Computed values

When a substrate-free Hf0.5Zr0.5O2 film 6 cation layers thick, cut parallel to the (110) plane of the tetragonal P42/nmc crystal (indexed on a 3.6 × 3.6 × 5.2 Å cell, Hf and Zr in alternate planes, with 1 × (O replaced by NH) on each face per 26 Å² cell) is calculated with HSE06 on r²SCAN+rVV10 geometries (remark: not checked against measurements; the bare film is only metastable; it may have no barrier to the lower form; sensitive to the arrangement of H; only metastable), the change in ionization potential relative to the bare film (from the bulk VBM, averaged over both surfaces) is -1.17 eV.
We ran one-shot HSE06 on r²SCAN+rVV10 orbitals and geometries on an unsupported 6-cation-layer ZrO2 (010) slab cleaved from the centrosymmetric orthorhombic Pbcn phase (indexed on a 5.0 × 5.6 × 5.2 Å cell, with 1 H2O taken up on each face per 26 Å² cell) (remark: not checked against measurements; the Pbcn crystal isn't quite a minimum; the bare film is only metastable; it may have no barrier to the lower form; sensitive to the arrangement of H; only metastable) and found that its change in ionization potential relative to the bare film (from the bulk VBM, averaged over both surfaces) is 2.38 eV.